Formula	System	Method	Remark	Initial-state zinc 1s core-electron binding energy minus its mean value in the film without defects [eV]	Zn 1s binding energy shift in the initial-state approximation, relative to the same atom without the defect [eV]
low-density a-InGaZnO₄ (ρ = 5.53 g/cm³)	Zn atom (bonded to 5 O; to 4 O without the defect; 3.23 Å from the defect) at an O vacancy (charge 0; the missing O was bonded to 1 In, 1 Ga and 1 Zn; nearest metals Zn at 2.2 Å, In at 2.2 Å, Ga at 2.6 Å, Zn at 3.2 Å and Zn at 3.3 Å)	r2SCAN	not checked against measurements; a learned potential made the glass; it may ionize in a larger cell; with the core hole its sign may differ	-0.25	-0.33